Computed values

crystal  space group  case  theory  remark  mean separation of the defect's fluorine atom from 2 neighbouring gallium atoms [angstrom]  net spin magnetic moment [μ_B]
wurtzite GaN  P6₃mc, hexagonal  P–F complex (P(N)–Fᵢ), defect charge -1, Cs point symmetry  r2SCAN meta-GGA  the structure may be metastable in r2SCAN  1.948  0